Within HISS, a vacant O site near the interface of SiO₂ on the (001) surface of Si₀.₅Ge₀.₅ strained to Si (2.7 Å into the amorphous SiO2 from interface 1, at a site bonded to 2 Si) (remark: one site in one model; shallow levels aren't counted) is found to have a stable charge across the gap of Si0.5Ge0.5 of 0.00 e.

a Si dangling bond (backed by one Ge, one O and one Si) with added F near the interface of HfO2/SiO2 on Si0.5Ge0.5(001) strained to Si (0.4 Å into the Si0.5Ge0.5 from interface 4, the lower (001) face of Si0.5Ge0.5 against SiO2) was studied in HISS (remark: one site in one model; shallow levels aren't counted; a lower structure may be missing), where its stable charge across the gap of Si0.5Ge0.5 equals 0.00 e.